Compound	Symmetry	Case	Theory	Result
Ti4Ni3P8	P-4m2	-	DFT-PBE	density of electronic states g(E) within roughly 0.4 eV on either side of the Fermi level 0.461 states/eV per atom
TiVO4	P-42_1m	under uniaxial strain of +3% in the [110] direction	DFT-PBEsol	density of electronic states g(E) within roughly 0.4 eV on either side of the Fermi level 0.384 states/eV per atom; spin polarization P close to the Fermi level 80.79 %; largest local magnetic moment (spin contribution) 0.829 μ_B; E_strain 9.833 meV per atom; σ (uniaxial, tension positive) 10.16 GPa